[r²SCAN] cubic SiC (3C, F-43m) with 3.12% of the silicon atoms replaced by boron (1.5×10²¹ cm⁻³), neutral dopants on a regular lattice, r2SCAN cell of the dopant-free crystal, SOC off (remark: the same calculation in HSE06 missed its lab check): calculated ΔE_g on doping (host-like band edges) = -0.017 eV
[r²SCAN] Si-doped GaAs (F-43m, 6.9×10²⁰ cm⁻³, 3.12% of As sites substituted), neutral dopants on a regular lattice, r2SCAN cell of the dopant-free crystal, SOC off (remark: the same calculation in HSE06 missed its lab check): calculated ΔE_g on doping (host-like band edges) = -0.010 eV